Computed values

p(2×2)-O/Ir(111) (0.25 ML, fcc hollow), surface Ir atom (bonded to H and 9 Ir; 1.2 Å below the adsorbate-free surface's top heavy atom) beside intact adsorbed SiH2(NMe2)2, at a coverage of 0.98/nm² / PBEsol ΔSCF on r2SCAN+rVV10 geometries (remark: its lab check passed, but had no case like this; at best metastable, as a reacted form is lower) / Ir 4f7/2 binding energy (referenced to the Fermi level, calibrated to one measured line): 60.44 eV / Ir 4f7/2 core-level shift with respect to the substrate line: -0.37 eV